DFT results

clean ($\bar{1}$11)-oriented monoclinic HfO$_{2}$ surface, Mo atom (in ClMoO2; bonded to 2 O and Cl, and to 2 O of the surface) of the adsorbed product of the step MoO2Cl2 → MoO2Cl* + Cl*, coverage 0.76 × 10¹⁴ cm⁻²
functional: PBEsol ΔSCF on r²SCAN+rVV10 geometries
remark: its lab check passed, but had no case like this; its calibration, in a metal, may not carry over; the product may have lower forms; less sure, as electrons probably drifted into a level that the hole pulls down; functionals disagree widely; less sure for a transition metal in a compound
molybdenum 3d5/2 ionisation energy referred to the adsorbate-free surface's vacuum level after calibration against a single measured line: 237.61 eV

In-doped wurtzite AlN with In on 16.7% of cation sites, filling adjacent (0001) planes one after another, Al$_{40}$In$_{8}$N$_{48}$ cell at its equilibrium lattice parameters
functional: HSE06 on r²SCAN+rVV10 geometries
remark: this method missed its lab check
calculated band-gap energy (counting any defect levels): 3.5 eV

gas-phase reaction Co(CO)2(NO)(OH2) → Co(CO)(NO)(OH2) + CO
functional: a collision-limit estimate on r²SCAN-D4//PBE0-D3(BJ)
remark: not checked against measurements; the functionals disagree widely
common logarithm of an upper bound on the high-pressure-limit rate constant in s⁻¹ at 200 °C: 0.5
common logarithm of an upper bound on the high-pressure-limit rate constant in s⁻¹ at 300 °C: 3.6
common logarithm of an upper bound on the high-pressure-limit rate constant in s⁻¹ at 400 °C: 5.7

first transition state in the aqueous cleavage of the Si-O bond of Si(OSiH3)(OH)2-OSiH3 (a cluster model of SiO2) by F⁻ with NH4⁺, 3 further explicit waters, etchant at 1 mol/L, its parts already together, associative path; at this point: Si-F forms
functional: B3LYP-D4/C-PCM
Si–O_LG distance (LG: leaving group): 1.678 Å
magnitude of the imaginary frequency ν‡: 138 1/cm
forming Si–F bond distance: 2.133 Å
∠(incoming group···central atom–leaving group): 177 deg

Hf$_{0.5}$Zr$_{0.5}$O$_{2}$:(Gd,Ta) in the polar Pca2₁ phase, on 3.12% and 3.12% of cation sites respectively, zero pressure, one Hf$_{15}$Zr$_{15}$GdTaO$_{64}$ SQS
functional: r²SCAN+rVV10
average transverse effective charge Z*$_{T}$ of Gd: 4.06 e
average transverse effective charge Z*$_{T}$ of Hf: 5.26 e
average transverse effective charge Z*$_{T}$ of Zr: 5.33 e
average transverse effective charge Z*$_{T}$ of Ta: 6.24 e
average transverse effective charge Z*$_{T}$ of O: -2.64 e

zinc-blende ZnSe (space group F$\bar{4}$3m), substitutional phosphorus on the selenium site
functional: DD-RSH-CAM
remark: a lower state may be missing; a charge may not be stable; a further charge may be stable; this method missed its lab check
most positive stable charge state: 1 e

one Ca atom on free-standing pristine monolayer 1T-HfSe2
functional: r²SCAN+rVV10
remark: this method missed its lab check; may not be converged
E$_{bind}$ at the most favourable binding site, free-atom reference, positive when bound: 3.46 eV
saddle-point energy for passing through, measured from the free-atom limit: 1.06 eV
ΔE at the most stable site vs. bulk Ca: -1.22 eV
energy change on moving one Ca atom from the bulk to the transition state for crossing the sheet: 3.29 eV

gold (Au) (space group Fm$\bar{3}$m), free-standing 0.71 nm thick (111) film, 3 ML thick
functional: PBEsol on rescaled r²SCAN geometries
remark: this method missed its lab check on elements' work functions
Φ: 5.34 eV

clean (111) facet of Cu, reaction HfCp(NMe2)3 → C11H22HfN3* + H* (by C-H scission; HfCp(NMe2)3 = (cyclopentadienyl)tris(dimethylamido)hafnium) at a full inhibitor layer of pyridine (bound by pyridine → C5H4N* + ½ H2; 4.7 per nm²), less one molecule per cell,, 1.48 nm² supercell, gas pressure 10 Pa
functional: transition-state theory on rev-vdW-DF2//r²SCAN+rVV10
remark: not checked against measurements; a product has no bond to the surface, and might desorb; assumes that the H is carried off; with estimated vibrations
log10(net TOF / s⁻¹) at 150 °C, without competing reactions: -12.1
log10(net TOF / s⁻¹) at 250 °C, without competing reactions: -10.3
log10(net TOF / s⁻¹) at 350 °C, without competing reactions: -9.0

gas-phase reaction Si(NEtMe)(OMe)3 → SiH(OMe)3 + MeN=CHMe
functional: PBE0-D3(BJ)
remark: not checked against measurements
ΔH(298 K) of reaction: 154.0 kJ mol⁻¹
ΔS$_{rxn}$ at 298 K and 1 bar: 187 J/(mol K)

gas-phase formation of SiH$_{4}$ and BH$_{2}$N(CH$_{3}$)$_{2}$ from SiH$_{3}$N(CH$_{3}$)$_{2}$ and BH$_{3}$ via ligand exchange
functional: PW6B95-D3(BJ)//ωB97X-D3(BJ)
remark: not checked against measurements
molar reaction enthalpy Δ$_{r}$H at T = 298 K: -129.0 kJ mol⁻¹

substrate-free 1L 2H-MoTe$_{2}$ with one F adatom
functional: rev-vdW-DF2
favored charge state with the Fermi energy at the gap centre: -1 e

ferroelectric Pca21-phase ZrO$_{2}$ with uncompensated V_O (1.56% of O sites), film orientation: (001), biaxial strain: 0%, cell: Zr$_{32}$O$_{63}$, single domain, long axis: 1, polarization direction (fluorite reference): 3
functional: DFT-LDA
remark: not checked against measurements
elastic stiffness C$_{44}$: 86 GPa
elastic stiffness C$_{55}$: 94 GPa
elastic stiffness C$_{66}$: 131 GPa

gas-phase reaction WO2Br2 + H2 → WO2HBr + HBr
functional: transition-state theory on ωB97M(2)//PBE0-D3(BJ)
remark: not checked against measurements
log10(k$_{obs}$/s⁻¹) under pseudo-first-order conditions, 100 Pa co-reactant, 200 °C: -12.5
log10(k$_{obs}$/s⁻¹) under pseudo-first-order conditions, 100 Pa co-reactant, 300 °C: -9.6
log10(k$_{obs}$/s⁻¹) under pseudo-first-order conditions, 100 Pa co-reactant, 400 °C: -7.5

gaseous disilazane
functional: binary-encounter-Bethe (BEB) theory on Hartree-Fock orbitals with an ωB97M-V threshold
remark: not checked against measurements
total electron-impact ionization cross section Q$_{ion}$(10 eV): 0.0317 Å²
total electron-impact ionization cross section Q$_{ion}$(12 eV): 0.314 Å²
total electron-impact ionization cross section Q$_{ion}$(15 eV): 1.37 Å²
total electron-impact ionization cross section Q$_{ion}$(20 eV): 3.91 Å²
total electron-impact ionization cross section Q$_{ion}$(30 eV): 7.55 Å²
total electron-impact ionization cross section Q$_{ion}$(50 eV): 10.1 Å²

ruthenium monosilicide (RuSi) (space group Pm$\bar{3}$m), silicon vacancy defect
functional: PBEsol + defect scattering theory
remark: not checked against measurements; may not be converged with the cell's size
Δρ$_{0}$/c in the dilute limit: 8.36 μΩ cm per at.%

wurtzite ZnO (space group P63mc), C on O's site, neutral, 2 unpaired electrons, averaged over directions
functional: HSE06 (partly with r²SCAN force constants) + T-matrix and Boltzmann transport
remark: the same calculation in r2SCAN missed its lab check; leaves out scattering by the defect's spin or reorientation; the change in the bonds probably reaches beyond the atoms calculated; from a small supercell, whose images affect the defect strongly
phononic thermal conductivity at 300 K with 1 × 10¹⁷ defects per cubic centimeter: 54.1 W/m·K
k$_{L}$ (300 K, defect conc. 1e18 cm⁻³): 53.6 W/m·K
κ$_{L}$ at 300 K with 1 × 10¹⁹ defects/cm³: 49.6 W/m·K
lattice thermal conductivity (LTC) with 1 × 10^20 defects/cm^3 at T = 300 K: 32.9 W/m·K
lattice part of the thermal conductivity at 300 K with 1 × 10²¹ defects per cm³: 12.4 W/m·K

amorphous SiO$_{2}$ with 4.1 OH per 100 Å² of surface, inhibitor layer of methanesulfonic acid (bound by MeSO3H + OH* → CH3SO3* + H2O), 1.45 nm² surface unit cell
functional: HSE06-D3(BJ)//r²SCAN+rVV10
remark: r2SCAN+rVV10 missed its lab check on layers' densities and losses; one patch of a glass that a learned potential made; the slab has a lower form
full-layer coverage, until sites run out or further molecules gain over 0.7 eV less than the first: 3.4 molecules per nm²

ordered In$_{0.125}$Al$_{0.875}$N (space group Cm), substitutional silicon on the aluminum site, alloy with ordered site occupancy, 4b crystallographic site with 4 adjacent nitrogen atoms, 1.89 Å away on average
functional: HSE06 hybrid DFT
remark: this method missed its lab check
most positive stable charge state: 1 e
minimum stable charge state: 0.00 e

the gas-phase ligand exchange NbI5 + SiH2Cl2 → NbClI4 + SiH2ClI
functional: ωB97M-V//ωB97X-D3(BJ)
remark: not checked against measurements
molar reaction enthalpy Δ$_{r}$H at T = 298 K: 4.8 kJ mol⁻¹
Gibbs free energy of the products relative to the reactants at 100 °C and 1 bar: -1.1 kJ mol⁻¹
Gibbs free energy of the products relative to the reactants at 200 °C and 1 bar: -3.0 kJ mol⁻¹
Gibbs free energy of the products relative to the reactants at 300 °C and 1 bar: -5.1 kJ mol⁻¹
Gibbs free energy of the products relative to the reactants at 400 °C and 1 bar: -7.3 kJ mol⁻¹

fcc-Ir(111)/bcc-W(110) (4 ML)/fcc-Ir(111) junction, stacking sequence from the bottom, 15:14:15 surface-cell match, coherency strain at most 1.8%, relative azimuthal rotation of close-packed rows between neighbours 11° then 11°, untwinned leads of identical orientation
functional: DFT (PBEsol)
remark: the same calculation in r2SCAN missed its lab check; an idealized interface
work of adhesion between the tungsten and the upper iridium: 5.69 J/m²

dissociation of adsorbed HCN into adsorbed CN and H on Rh(211)
functional: harmonic transition-state theory on RPBE//rev-vdW-DF2
log10 k$_{fwd}$ (s⁻¹) at 200 °C: 11.0
log10 k$_{fwd}$ (s⁻¹) at 300 °C: 11.5
log10 k$_{fwd}$ (s⁻¹) at 400 °C: 11.8
log10 of the reverse reaction rate per site in s⁻¹ at unit coverages and 300 °C: 6.7
log10 of the reaction probability per incident gas molecule at 300 °C: 0.0

Al/Ir-terminated IrAl(110) with adsorbed cyclo-CCCHCHCCCHCH
functional: rev-vdW-DF2
remark: this method missed its lab check
E$_{f}$ (vs. CH$_{4}$(g), H$_{2}$(g)): 9.98 eV

otherwise clean Si(001)-2×1 with rebonded SB steps, reaction CH3* + H* → CH4(g) (recombinative desorption) at the two atoms of the upper terrace's last dimer (Si-CH3 and Ge-H), 4.73 nm² cell
functional: HSE06-D3(BJ)//r²SCAN+rVV10
remark: r2SCAN+rVV10 missed its lab check on barriers; a structure isn't fully relaxed; its electronic state is in doubt; the steps were kept buckled, though a level form with spins is lower in some methods
ΔE‡: 2.53 eV
energy barrier of the reverse surface reaction, from adsorbed products: 1.17 eV